With DFT (r2SCAN), we obtain for BaPd₂P₄ (I4/mmm) a G-modulus of 36.3 GPa, a Young's modulus of 96.8 GPa, a Poisson's ratio ν of 0.33, a D_calc of 5.64 g/cm^3, a bulk modulus (K) of 96.5 GPa and a universal anisotropy index A^U of 0.18.

With r2SCAN+rVV10, we obtain for C₁₈H₁₀Ca₂CuO₁₄ (P1̄) a G-modulus of 19.0 GPa, a Young's modulus of 47.2 GPa, a Poisson's ratio ν of 0.24, a D_calc of 2.17 g/cm^3, a bulk modulus (K) of 25.8 GPa and a universal anisotropy index A^U of 3.2.

Calculations on Ba₂La₂Sb₂O (I4/mmm) with r2SCAN+rVV10 yield a G-modulus of 24.4 GPa, a Young's modulus of 63.0 GPa, a Poisson's ratio ν of 0.29, a D_calc of 5.96 g/cm^3, a bulk modulus (K) of 48.3 GPa and a universal anisotropy index A^U of 0.52.

With DFT (r2SCAN), we obtain for Cu₈Si (I4/mmm) a G-modulus of 53.4 GPa, a Young's modulus of 145 GPa, a Poisson's ratio ν of 0.35, a D_calc of 8.60 g/cm^3, a bulk modulus (K) of 166 GPa and a universal anisotropy index A^U of 2.5.

Calculations on θ-CuGa2 (P4/mmm) with DFT (r2SCAN) yield a G-modulus of 47.7 GPa, a Young's modulus of 123 GPa, a Poisson's ratio ν of 0.29, a D_calc of 7.40 g/cm^3, a bulk modulus (K) of 94.3 GPa and a universal anisotropy index A^U of 0.54.

With DFT (r2SCAN), we obtain for Y₄IrSeS₂ (P2/m) a G-modulus of 40.8 GPa, a Young's modulus of 104 GPa, a Poisson's ratio ν of 0.28, a D_calc of 6.24 g/cm^3, a bulk modulus (K) of 78.2 GPa and a universal anisotropy index A^U of 0.68.

With DFT (r2SCAN), we obtain for LaMn₂GeSi (I4mm) a G-modulus of 62.4 GPa, a Young's modulus of 149 GPa, a Poisson's ratio ν of 0.20, a D_calc of 6.07 g/cm^3, a bulk modulus (K) of 82.4 GPa and a universal anisotropy index A^U of 0.11.

Calculations on Cu11V6O26 (P-1) with DFT (r2SCAN) yield a G-modulus of 44.2 GPa, a Young's modulus of 112 GPa, a Poisson's ratio ν of 0.27, a D_calc of 4.82 g/cm^3, a bulk modulus (K) of 74.4 GPa and a universal anisotropy index A^U of 0.72. In the lab, it shows a density of 4.776 g/cm³ (fingerite, from X-ray cell).

Calculations on LaAgGa₂Al (I4̄m2) with DFT (r2SCAN) yield a G-modulus of 52.7 GPa, a Young's modulus of 131 GPa, a Poisson's ratio ν of 0.24, a D_calc of 6.71 g/cm^3, a bulk modulus (K) of 83.3 GPa and a universal anisotropy index A^U of 0.14.

With DFT (r2SCAN), we obtain for Ag5OF5 (C2/m) a G-modulus of 6.9 GPa, a Young's modulus of 20.0 GPa, a Poisson's ratio ν of 0.45, a D_calc of 6.54 g/cm^3, a bulk modulus (K) of 64.4 GPa and a universal anisotropy index A^U of 5.9.

Calculations on ZnSiF₆ (R3̄) with DFT (r2SCAN) yield a G-modulus of 39.1 GPa, a Young's modulus of 87.9 GPa, a Poisson's ratio ν of 0.12, a D_calc of 3.90 g/cm^3, a bulk modulus (K) of 34.1 GPa and a universal anisotropy index A^U of 2.5.

Calculations on α-Mg2V2O7 (P21/c) with DFT (r2SCAN) yield a G-modulus of 56.6 GPa, a Young's modulus of 143 GPa, a Poisson's ratio ν of 0.27, a D_calc of 3.39 g/cm^3, a bulk modulus (K) of 101 GPa and a universal anisotropy index A^U of 0.09. In the lab, Mg2V2O7 (phase not stated) shows a density of 3.1 g/cm³ (298 K).